A C atom (in C12H33N4Zr; bonded to 3 H and C; C-C 1.52 Å; one of 3 alike) of reacted Zr(NEtMe)4 (turned into C12H33N4Zr (with H from the slab, on O)) on α-quartz SiO<sub>2</sub>(0001) surface at a geminal hydroxyl coverage of 9.7 nm⁻² (coverage 0.70 per nm²) was studied in PBEsol ΔSCF on r²SCAN+rVV10 geometries (remark: its lab check passed, but had no case like this; other products may be lower), where its core-level C 1s binding energy (from the vacuum level of the adsorbate-free surface, calibrated to one measured line) equals 290.00 eV.